Calculated properties

Ga2Al5As7 (C2), -3% biaxial strain in the (100) plane by PBE0@PBE -> theoretical smallest direct gap 3.030 eV
Hf3TiSe8, ultrathin sheet, ΔL/L0 = +1% along the in-plane direction orthogonal to a shortest lattice vector, other dimensions clamped by DFT-HSE06 -> theoretical smallest direct gap 0.979 eV